DFT results

## δ-HAlO2 (space group Pmn21, orthorhombic), point defect V_H[0], supercell of 32 atoms
GGA-PBEsol results
net spin moment of the cell: 1 μB
largest spin moment on one atom: 0.395 μB

## ZnSiN2 (space group P3m1), C substituting for N (next to 1 Si), 1 in 18
PBE+D4 results
remark: doubtful: the moment doesn't fit the electron count, so bands are partly filled on this k-mesh
net spin moment of the cell: 0.778 μB
largest spin moment on one atom: 0.169 μB

## tetragonal potassium niobate, point defect V_O[0] (next to 1 Nb), supercell of 30 atoms
r2SCAN meta-GGA results
remark: doubtful: the moment doesn't fit the electron count, so bands are partly filled on this k-mesh
net spin moment of the cell: 0.623 μB
largest spin moment on one atom: 0.052 μB

## ScCu2InO4 (space group P-3m1, trigonal), point defect N_O (site 1 of 2), 1-in-16 replacement
GGA-PBEsol results
net spin moment of the cell: 0.999 μB
largest spin moment on one atom: 0.199 μB

## indium antimonide (space group P3m1, trigonal), point defect V_In[0], supercell of 36 atoms
PBE+D3(BJ) results
remark: doubtful: the moment doesn't fit the electron count, so bands are partly filled on this k-mesh
net spin moment of the cell: 0.505 μB
largest spin moment on one atom: 0.068 μB

## InGa4AlSb6 (space group P3m1, trigonal), point defect Hg_Ga (site 2 of 4), 1-in-12 replacement
GGA-PBE results
remark: doubtful
net spin moment of the cell: 0.260 μB
largest spin moment on one atom: 0.010 μB

## ordered Mg0.6Zn0.4O (space group C2/m, monoclinic), point defect Cu_Zn, 1-in-6 replacement
PBE+U+D3(BJ) results
net spin moment of the cell: 1 μB
largest spin moment on one atom: 0.679 μB

## beta-silicon nitride (space group P63/m, hexagonal), point defect C_N (site 1 of 2), 1-in-16 replacement
GGA-PBEsol results
net spin moment of the cell: 1 μB
largest spin moment on one atom: 0.349 μB

## RbSn2AsBr2 (space group P-6m2, hexagonal), point defect Te_Br, 1-in-8 replacement
DFT-LDA results
remark: doubtful: the moment doesn't fit the electron count, so bands are partly filled on this k-mesh
net spin moment of the cell: 0.617 μB
largest spin moment on one atom: 0.093 μB

## germanium disulfide, point defect V_Ge[0] in a sheet, supercell of 36 atoms
PBE+D3(BJ) results
net spin moment of the cell: 4 μB
largest spin moment on one atom: 0.628 μB

## barium manganite (space group P63mc, hexagonal), point defect Mn_Ba[0], supercell of 30 atoms
GGA-PBEsol results
net spin moment of the cell: 22.93 μB

## Sn3PtS7Se (space group R3m, rhombohedral), point defect P_Se, 1-in-4 replacement
r2SCAN meta-GGA results
net spin moment of the cell: 1 μB
largest spin moment on one atom: 0.386 μB

## YScAl4N6 (space group Cm, monoclinic), point defect V_Al[0] (site 2 of 2), supercell of 36 atoms
r2SCAN meta-GGA results
net spin moment of the cell: 3 μB
largest spin moment on one atom: 0.515 μB

## BaSrMgWO6 (space group F-43m, cubic), point defect Sr_W[0], supercell of 40 atoms
GGA-PBE results
net spin moment of the cell: 4 μB
largest spin moment on one atom: 0.449 μB

## alpha-lithium aluminate (space group R-3m, rhombohedral), point defect Zn_Li, 1-in-16 replacement
DFT-LDA results
net spin moment of the cell: 0.925 μB
largest spin moment on one atom: 0.304 μB

## strontium hydride bromide (space group P4/nmm, tetragonal), point defect Te_Br, 1-in-16 replacement
GGA-PBE results
net spin moment of the cell: 1 μB
largest spin moment on one atom: 0.434 μB

## Zn3SeTe2 (space group P3m1, trigonal), point defect Ga_Zn (site 5 of 6), dopant: Ga, 5.56%
r2SCAN meta-GGA results
remark: doubtful
net spin moment of the cell: 0.343 μB
largest spin moment on one atom: 0.080 μB

## chromium(III) sulfide (space group R-3, rhombohedral), point defect V_Cr[0] (site 2 of 3), supercell of 30 atoms
SCAN results
remark: doubtful: the moment doesn't fit the electron count, so bands are partly filled on this k-mesh
net spin moment of the cell: 1.125 μB
largest spin moment on one atom: 2.753 μB

## Al4SnO8 (space group C2/m, monoclinic), point defect V_Al[0] (4-fold site), supercell of 26 atoms
GGA-PBEsol results
net spin moment of the cell: 3 μB
largest spin moment on one atom: 0.515 μB

## CrMn2O6, Fe substituting for Cr in a sheet, 1 in 4
GGA-PBEsol results
remark: doubtful: the moment doesn't fit the electron count, so bands are partly filled on this k-mesh
net spin moment of the cell: 32.23 μB
largest spin moment on one atom: 2.824 μB

## rhenium nitride tetrachloride (space group I4, tetragonal), point defect Cl_N[0], supercell of 24 atoms
DFT-LDA results
remark: doubtful: the moment doesn't fit the electron count, so bands are partly filled on this k-mesh
net spin moment of the cell: 1.273 μB
largest spin moment on one atom: 0.303 μB

## 3C-silicon carbide, point defect N_C, 1-in-27 replacement
GGA-PBEsol results
remark: doubtful
net spin moment of the cell: 0.186 μB
largest spin moment on one atom: 0.002 μB

## ordered Zr0.5Ti0.5S1.5Se0.5 (space group P3m1, trigonal), point defect P_Se, 1-in-4 replacement
DFT-LDA results
remark: doubtful
net spin moment of the cell: 0.000 μB
largest spin moment on one atom: 0.000 μB

## ordered W0.5Mo0.5Se2 (space group C2/m, monoclinic), molybdenum-site vanadium, 1-in-4 replacement
PBE+D3(BJ) results
remark: doubtful: the moment doesn't fit the electron count, so bands are partly filled on this k-mesh
net spin moment of the cell: 0.656 μB
largest spin moment on one atom: 0.256 μB

## ordered In0.5Ga0.5N (space group P3m1, trigonal), point defect V_N[0] (site 1 of 6), supercell of 36 atoms
GGA-PBE results
remark: doubtful
net spin moment of the cell: 0.124 μB
largest spin moment on one atom: 0.013 μB

## Na2PS3 (space group C2/m), neutral P interstitial, 36-atom cell
GGA-PBEsol results
net spin moment of the cell: 1 μB
largest spin moment on one atom: 0.283 μB

## ordered GeS1.75Se0.25 (space group P3m1, trigonal), point defect P_S (site 2 of 7), dopant: P, 3.57%
HSE06 hybrid DFT results
remark: doubtful
net spin moment of the cell: 0.500 μB
largest spin moment on one atom: 0.207 μB

## InAl3Ga2N6 (space group Cm, monoclinic), point defect Eu_In, 1-in-4 replacement
HSE03 results
net spin moment of the cell: 6 μB
largest spin moment on one atom: 5.840 μB

## boron subphosphide (space group R-3m, rhombohedral), point defect V_P[0], supercell of 28 atoms
DFT-LDA results
remark: doubtful: the moment doesn't fit the electron count, so bands are partly filled on this k-mesh
net spin moment of the cell: 0.889 μB
largest spin moment on one atom: 0.555 μB

## Mg2GeHfO6 (space group R3, rhombohedral), point defect V_Ge[0], supercell of 40 atoms
r2SCAN meta-GGA results
net spin moment of the cell: 4 μB
largest spin moment on one atom: 0.635 μB

## Ge3Si3N8 (space group Pm), neutral Ge vacancy (site 2 of 3), 42-atom cell
r2SCAN meta-GGA results
net spin moment of the cell: 4 μB
largest spin moment on one atom: 0.732 μB

## ordered Li2Ge0.5Si0.5S3 (space group Cm, monoclinic), point defect Zn_Li (site 2 of 2), 1-in-12 replacement
LDA+U results
net spin moment of the cell: 0.999 μB
largest spin moment on one atom: 0.219 μB